## Y2HfN3 (I4/mmm), La substituting for Y, 1 in 10
r2SCAN-L results
density of states within about 0.4 eV of the Fermi energy: 0.191 states/eV per atom